Computed values

TiN (Fm$\bar{3}$m), Nb hopping between interstitial positions; optB86b-vdW on r2SCAN geometries (remark: not checked against measurements; a lower path may be missing); migration barrier (in all three dimensions): 2.04 eV; solution energy at the highest saddle (against bulk Nb): 11.92 eV